Simulation summary

rhombohedral GaMgLuO4 (R3m), temperature: 300 by Boltzmann equation in PET-MAD, on a structure that the potential relaxed and DFT didn't -> share of the lattice thermal conductivity that is tunnelling between modes at 300 K by the Boltzmann equation in a learned potential 1.72 %, share of the heat-carrying phonons' scattering that is by four-phonon collisions at 300 K by the Boltzmann equation in a learned potential 4.4 %, free path beyond which half of the heat is carried at 300 K by the Boltzmann equation in a learned potential 95.0 nm, lattice thermal conductivity along a at 300 K by the Boltzmann equation in a learned potential 16.05 W/(m K), lattice thermal conductivity along b at 300 K by the Boltzmann equation in a learned potential 16.05 W/(m K), lattice thermal conductivity along c at 300 K by the Boltzmann equation in a learned potential 14.02 W/(m K)
LaGaN2 (P212121) by an optimally tuned hybrid with spin-orbit coupling -> calculated band gap 3.1 eV
triclinic W2RuTe4 (P-1) by r2SCAN+rVV10 -> formation energy -0.2 eV per atom
rhombohedral CrC2O4F6 (R-3m) by HSE06 hybrid DFT -> calculated band gap 2.1 eV
Sc2SeS (P63/mmc) by r2SCAN meta-GGA -> density 4.41 g/cm³, energy above competing phases -33 meV/atom, cohesive energy 5.40 eV/atom, states at Fermi level 0.35 per eV per atom
monoclinic SnIF (P21) by r2SCAN meta-GGA -> net magnetic moment 0.0 μB per atom
orthorhombic Al4Ga2S9 (Cmc21) by r2SCAN meta-GGA -> formation energy -1.1 eV per atom
Ag4AsSe4Cl (P4/n) by r2SCAN meta-GGA -> density 5.79 g/cm³, energy above competing phases 25 meV/atom, cohesive energy 2.78 eV/atom
Sn3Te2Se (Pnma), temperature: 900, bands: hse06, carriers: holes, doping: 19 by AMSET without the carriers' screening of phonons (r2SCAN's bands fitted to HSE06's, with spin-orbit coupling) -> share of polar phonons in the pure crystal's scattering of holes at 900 K 94 %, rate at which polar phonons scatter holes in the pure crystal at 900 K 106.5 per ps, Seebeck coefficient with 10¹⁹ holes per cm³ at 900 K by AMSET 209 μV/K
orthorhombic Ge3SiO8 (Cmmm) by r2SCAN0 -> formation energy -2.1 eV per atom
orthorhombic Be3P2 (beryllium phosphide) (Pmma) by r2SCAN+rVV10 -> net magnetic moment 0.0 μB per atom
trigonal Sc4Se3S (P-3m1) by r2SCAN meta-GGA -> density 4.75 g/cm³, energy above competing phases 3 meV/atom, cohesive energy 5.25 eV/atom, states at Fermi level 0.38 per eV per atom
monoclinic Ga2Pt2O7 (C2/m), temperature: 300 by HSE06 hybrid DFT -> lattice thermal conductivity along c at 300 K by the Boltzmann equation in HSE06 15.23 W/(m K)
CoNi2Si6 (Immm) by r2SCAN meta-GGA -> net magnetic moment 0.0 μB per atom
rhombohedral Al3O7P (R3m) by r2SCAN, of the electrons alone, at long wavelengths -> birefringence 0.009, refractive index 1.666
LaYNi2O7 (Imma) by r2SCAN+U -> shear modulus 98 GPa, Young's modulus 251 GPa
VSi2 (Ccce), (312) surface by r2SCAN meta-GGA -> work function 4.4 eV [experimental value: VSi2 (P6222): work function = 3.2 eV (298 K)]
hexagonal Ir6TaHfB8 (P-6) by r2SCAN meta-GGA -> shear modulus 114 GPa, Young's modulus 301 GPa
KHg (P-1) by r2SCAN meta-GGA -> resistivity at 300 K of a square wire 8 nm wide in r2SCAN 86.5 μΩ cm
ZnSc8Hf6N15 (C2/m), (001) surface by r2SCAN meta-GGA -> surface energy 1.8 J/m²
trigonal Zr3B3N (P-3m1), (0001)-oriented surface by r2SCAN meta-GGA -> work function 4.3 eV
NbON (Pbca), (211) surface by r2SCAN+rVV10 -> surface energy 1.6 J/m²
tetragonal ZnAg2GeTe4 (I-4), temperature: 600, bands: hse06, carriers: electrons, doping: 19 by phonons at Γ and the response to a field (r2SCAN+rVV10) -> static permittivity, as AMSET was given it 13.7, polar phonon's effective energy 19 meV
trigonal Th4Ca2P5 (P-3m1), (0001)-oriented surface by PET-MAD, on structures that it relaxed and DFT didn't (remark: on (0001), nearest to Ca) -> barrier to splitting adsorbed H2O by a learned potential, which relaxed the structures 0.15 eV, transition-state energy for splitting H2O by a learned potential, which relaxed the structures -0.63 eV
Pb3Cd2O8 (P63mc), temperature: 900, bands: hse06, carriers: electrons, doping: 19 by phonons at Γ and the response to a field (r2SCAN) -> static permittivity, as AMSET was given it 13.2, polar phonon's effective energy 45 meV
orthorhombic HfIn2O5 (Pnma), (013)-oriented surface by r2SCAN meta-GGA -> surface energy 0.8 J/m²
rhombohedral ZnAu2Cs (R-3m), spin-orbit: if heavy by the Boltzmann equation for a metal (r2SCAN, scaled by Ziman's formula, with PBEsol's spin-orbit correction) -> phonon-limited resistivity at 77 K by Ziman's formula in r2SCAN, with any correction for spin-orbit coupling 5.97 μΩ cm
tetragonal Be2Ni4GeSi (P4/mmm) by r2SCAN meta-GGA -> bulk modulus 203 GPa
tetragonal Al2ZnGeN4 (P-42m) by r2SCAN meta-GGA -> calculated least direct gap 3.00 eV
RbNbO3 (P4mm) by r2SCAN+rVV10 -> net magnetic moment 0.0 μB per atom
Na2TiSe3 (C2/m), (10-1) surface by r2SCAN+rVV10 -> surface energy 0.3 J/m²
rhombohedral Cu3K2S2Br (R-3m) by r2SCAN+rVV10 -> bulk modulus 19 GPa